First-principles data

With r2SCAN, we obtain for SrTiGeO5 (Cc) a formation energy from the elements of -2.86 eV/atom.
Calculations on RhPt4Ga2Si (Pbam) with PBE yield a formation energy from the elements of -0.59 eV/atom.
Calculations on LiCuMnSe2 (Fdd2) with r2SCAN yield a formation energy from the elements of -0.81 eV/atom.
Calculations on Mg2P2Se6 (R-3) (spin polarization neglected) with r²SCAN+rVV10 yield a formation energy from the elements of -0.73 eV/atom.
Calculations on CrSbTe (P2_13) with PBE yield a formation energy from the elements of -0.06 eV/atom.
Calculations on WFeSi (Cmcm) with r2SCAN yield a formation energy from the elements of -0.26 eV/atom.
Calculations on N2S3O2 (C2/c) with r²SCAN+D4 yield a formation energy from the elements of -0.15 eV/atom.
Calculations on CaPtSi3 (I4mm) with PBE yield a formation energy from the elements of -0.65 eV/atom.